Formula & Space group & Functional & Result \\
\hline
HfRhAl & Pnma & DFT-r2SCAN & unscreened Drude plasma energy 2.66 eV; lowest of the three principal unscreened plasma energies 2.42 eV; lowest plasmon energy 18.82 eV; absorptance averaged over the solar spectrum in the opaque limit 46 %; daylight transmission at 10 nm thickness 24 %; width of the hyperbolic region 0.00 eV \\
Ag5SF2 & Cm & DFT-r2SCAN & unscreened Drude plasma energy 3.04 eV; lowest of the three principal unscreened plasma energies 0.95 eV; absorptance averaged over the solar spectrum in the opaque limit 61 %; daylight transmission at 10 nm thickness 51 %; width of the hyperbolic region 1.09 eV; mean ε2 over 800–2500 nm (interband only, no Drude term) 2.6 \\